Calculated properties

Within G0W0+BSE, Sc2Ti2O7 [C2/m] (same cell size and shape as Sc2Si2O7) is found to have a binding energy of the lowest direct exciton of 0.633 eV, an energy of the lowest bright exciton of 5.176 eV and a refractive index at 589 nm with excitons of 2.179.